DFT results

## LiAg2PS4 (space group #121), S vacancy (VS), at the defect's most favorable μ limit
r2SCAN with HSE06 band edges results
defect formation energy at the valence band maximum (q = +2): 0.54 eV
defect formation energy at the valence band maximum (q = +1): 0.82 eV
defect formation energy at the valence band maximum (q = 0): 1.39 eV

## (100) Cs3AlO3 surface (space group #14), top layer Cs, then O, from the bulk band edges
DFT-HSE06 results
IP: 3.2 eV